Simulation summary

crystal; space group; system; functional; remark; isotropic component of the ¹⁷⁷Hf hyperfine tensor [MHz]; ¹⁷⁷Hf anisotropic hyperfine parameter b (A∥ = a + 2b) [MHz]
monoclinic HfO₂; P2₁/c; substitutional selenium impurity at the oxygen site, charge +1, spin 1/2, on the O site with 3 Hf at a mean 2.08 Å, about C1 symmetry, nucleus: Hf with 6 O at 2.04 to 2.27 Å and 1 Se at 2.52 Å, 2.52 Å from the atom with the most spin; HSE06 hybrid DFT; "this charge is never the stable one; the isotropic part lacks core polarization"; 24.9; 4.90
HfZrO₄; Pc; substitutional yttrium impurity at the zirconium site complexed with an interstitial hydrogen atom, polar orthorhombic phase, Hf and Zr in alternate (001) planes, charge -1, spin 1/2, about C1 symmetry, nucleus: Hf with 7 O at 2.04 to 2.28 Å and 1 H at 2.40 Å, 3.38 Å from the atom with the most spin; DD-PBE0 on HSE06 geometries; "hardly checked against measurements for such a metal; this charge is never the stable one; the isotropic part lacks core polarization"; -8.80; 0.94